crystal	case	method	remark	total-energy difference E_tot − E_tot(AbbA BcA) [meV per unit cell]	interlayer distance between facing atomic planes [Å]
parallel bilayer of SnSe2 on GaSe midway between AbbA BcA and AbbA CaB stacking	sites lettered from the bottom, anions in capitals, strained to a common lattice	rev-vdW-DF2	not checked against measurements; sensitive to the choice of valence shells	17.71	3.247